Calculated properties

a-In-Ga-O (cation ratio In:Ga = 1:2), Ga atom (neighbours O at 1.86, 1.89 and 1.92 Å; nearest metal Ga at 3.03 Å; 1.66 Å from the defect) with the most spin in its sphere at an O vacancy with one H 3.7 Å away (charge 0; as H on metal; the missing O was bonded to 3 Ga; the metals nearest to the vacant site are Ga at 1.7 Å, In at 2.2 Å, In at 2.3 Å, In at 3.0 Å and Ga at 3.4 Å) by r²SCAN (remark: not checked against measurements; a learned potential made the glass; this method's Ga and In couplings were 30 to 70% too small in two measured radicals; the isotropic part lacks core polarization; this form is never the stable one in HSE06) -> ⁶⁹Ga Fermi-contact hyperfine constant 1988 MHz, smallest-magnitude ⁶⁹Ga A-tensor principal value 1924 MHz, principal ⁶⁹Ga hyperfine coupling constant of intermediate magnitude 1927 MHz, ⁶⁹Ga hyperfine tensor eigenvalue of greatest magnitude 2114 MHz
a-Ga-Zn-O (cation ratio Ga:Zn = 2:1), Ga atom (neighbours O at 1.83, 1.85 and 1.85 Å; nearest metal Ga at 2.81 Å; 3.41 Å from the defect) with the most spin in its sphere at an O vacancy holding one H (charge 0; as H on metal; the missing O was bonded to 2 Ga and 1 Zn; nearest metals Ga at 1.6 Å, Zn at 1.8 Å, Ga at 3.0 Å, Zn at 3.3 Å and Ga at 3.4 Å) by r²SCAN (remark: not checked against measurements; a learned potential made the glass; this method's Ga and In couplings were 30 to 70% too small in two measured radicals; the isotropic part lacks core polarization; this form is never the stable one in HSE06) -> ⁶⁹Ga Fermi-contact hyperfine constant 1408 MHz, smallest-magnitude ⁶⁹Ga A-tensor principal value 1344 MHz, principal ⁶⁹Ga hyperfine coupling constant of intermediate magnitude 1348 MHz, ⁶⁹Ga hyperfine tensor eigenvalue of greatest magnitude 1532 MHz
a-Ga-Zn-O (cation ratio Ga:Zn = 1:2), Ga atom (neighbours O at 1.83, 1.89, 1.91, 1.92 and 2.11 Å; nearest metal Ga at 2.71 Å; 4.63 Å from the defect) at an O vacancy (charge +1; the missing O was bonded to 2 Ga and 1 Zn; nearest metals Zn at 1.4 Å, Ga at 2.1 Å, Ga at 2.5 Å, Ga at 2.7 Å and Ga at 3.3 Å) by LAK on r²SCAN geometries (remark: not checked against measurements; a learned potential made the glass; the isotropic part lacks core polarization; this form is never the stable one in HSE06) -> ⁶⁹Ga Fermi-contact hyperfine constant 35.6 MHz, smallest-magnitude ⁶⁹Ga A-tensor principal value 34.6 MHz, principal ⁶⁹Ga hyperfine coupling constant of intermediate magnitude 35.4 MHz, ⁶⁹Ga hyperfine tensor eigenvalue of greatest magnitude 36.9 MHz
Ga2O3 with an amorphous structure, Ga atom (neighbours O at 1.86, 1.88, 1.91, 2.02 and 2.06 Å; nearest metal Ga at 2.90 Å; 4.49 Å from the defect) at an O vacancy with one H 2.9 Å away (charge 0; as H on metal; the missing O was bonded to 3 Ga; the metals nearest to the vacant site are Ga at 1.4 Å, Ga at 1.8 Å, Ga at 2.6 Å, Ga at 3.4 Å and Ga at 3.5 Å) by LAK on r²SCAN geometries (remark: not checked against measurements; a learned potential made the glass; the isotropic part lacks core polarization; this form is never the stable one in HSE06) -> ⁶⁹Ga Fermi-contact hyperfine constant 32.2 MHz, smallest-magnitude ⁶⁹Ga A-tensor principal value 28.4 MHz, principal ⁶⁹Ga hyperfine coupling constant of intermediate magnitude 29.2 MHz, ⁶⁹Ga hyperfine tensor eigenvalue of greatest magnitude 39.1 MHz
a-Ga-Zn-O (cation ratio Ga:Zn = 5:1), Ga atom (neighbours O at 1.87, 1.88 and 1.90 Å; nearest metal Ga at 2.86 Å; 1.7 Å from the defect) with the most spin in its sphere at an O vacancy with one H 2.9 Å away (charge 0; as H on metal; the missing O was bonded to 3 Ga; the metals nearest to the vacant site are Ga at 1.7 Å, Ga at 1.8 Å, Ga at 2.2 Å, Ga at 3.4 Å and Ga at 3.4 Å) by r²SCAN (remark: not checked against measurements; a learned potential made the glass; this method's Ga and In couplings were 30 to 70% too small in two measured radicals; the isotropic part lacks core polarization; this form is never the stable one in HSE06) -> ⁶⁹Ga Fermi-contact hyperfine constant 2360 MHz, smallest-magnitude ⁶⁹Ga A-tensor principal value 2289 MHz, principal ⁶⁹Ga hyperfine coupling constant of intermediate magnitude 2293 MHz, ⁶⁹Ga hyperfine tensor eigenvalue of greatest magnitude 2499 MHz
amorphous In-Ga-Zn oxide (In:Ga:Zn = 1:2:1), Ga atom (neighbours O at 1.84, 1.88, 1.88 and 1.93 Å; nearest metal Ga at 2.85 Å; 2.32 Å from the defect) at an O vacancy holding one H (charge 0; as H on metal; the missing O was bonded to 1 In and 2 Ga; nearest metals Ga at 1.8 Å, Ga at 2.3 Å, Ga at 3.1 Å, In at 3.4 Å and Ga at 3.5 Å) by HSE06 on r²SCAN geometries (remark: not checked against measurements; a learned potential made the glass; this method's Ga and In couplings were 30 to 70% too small in two measured radicals; the isotropic part lacks core polarization; this form is never the stable one in HSE06) -> ⁶⁹Ga Fermi-contact hyperfine constant 51.0 MHz, smallest-magnitude ⁶⁹Ga A-tensor principal value 48.7 MHz, principal ⁶⁹Ga hyperfine coupling constant of intermediate magnitude 49.7 MHz, ⁶⁹Ga hyperfine tensor eigenvalue of greatest magnitude 54.6 MHz
a-Ga-Zn-O (cation ratio Ga:Zn = 1:1), Ga atom (neighbours O at 1.83, 1.84 and 1.85 Å; H at 1.66 Å; nearest metal Ga at 3.05 Å; 1.66 Å from the defect) at an O vacancy holding one H (charge 0; as H on metal; the missing O was bonded to 3 Ga; nearest metals Ga at 1.6 Å, Ga at 2.0 Å, Ga at 2.1 Å, Zn at 3.2 Å and Zn at 3.3 Å) by r²SCAN (remark: not checked against measurements; a learned potential made the glass; it may ionize in a larger cell; this method's Ga and In couplings were 30 to 70% too small in two measured radicals; the isotropic part lacks core polarization; this form is never the stable one in HSE06) -> ⁶⁹Ga Fermi-contact hyperfine constant 628 MHz, smallest-magnitude ⁶⁹Ga A-tensor principal value 592 MHz, principal ⁶⁹Ga hyperfine coupling constant of intermediate magnitude 594 MHz, ⁶⁹Ga hyperfine tensor eigenvalue of greatest magnitude 698 MHz